Computed values

According to DFT (PBEsol), the (001) surface of orthorhombic lanthanum nickel germanide LaNiGe2 (space group Pnma) (film 5.2 angstroms in thickness) has an electron work function of 3.7 eV. At the r2SCAN meta-GGA level, the (110) surface of L10 VRh (film 21.0 angstroms in thickness) shows an electron work function of 4.6 eV. At the HSE06 hybrid DFT level, the (001) surface of monoclinic Co2Ni3Al2 intermetallic (space group C2/m) (film 11.2 angstroms in thickness) (remark: doubtful: the run may have ended in a false, metastable or unconverged electronic or spin state) shows an electron work function of 4.2 eV. At the r2SCAN meta-GGA level, the (110) surface of tetragonal Y4RuCu3 intermetallic (space group P4/mmm) (film 7.2 angstroms in thickness) shows an electron work function of 3.4 eV. At the HSE06 hybrid DFT level, the (11-20) surface of rhombohedral titanium silver telluride Ti3AgTe6 (space group R-3) (film 6.6 angstroms in thickness) shows an electron work function of 4.7 eV. According to r2SCAN meta-GGA, the (010) surface of monoclinic titanium molybdenum niobium carbide TiMo2NbC4 (space group C2/m) (film 4.6 angstroms in thickness) has an electron work function of 4.1 eV. According to BLYP, the (100) surface of tetragonal Hf2Al intermetallic (space group I4/mcm) (film 10.1 angstroms in thickness) has an electron work function of 2.6 eV. According to DFT (PBEsol), the (110) surface of tetragonal Hf5Ru4Co intermetallic (space group P4/mmm) (film 9.1 angstroms in thickness) has an electron work function of 4.4 eV.